Computed values

cubic Cu in Fm-3m, cubic, cleavage along a (111) plane doped with Mo at Cu sites, 1 Mo per 4 primitive in-plane unit cells (planar density 4.52 × 10¹⁴ cm⁻²), electrically neutral cell, fracture plane between layers initially 2.06 Å apart by r2SCAN+rVV10 on r2SCAN geometries (remark: the same calculation in r2SCAN missed its lab check) -> segregation energy per Mo atom from the bulk to the relaxed fracture surface (negative for an embrittler) 0.02 eV, relative shift of the relaxed separation work from the pure-crystal value 0.4 %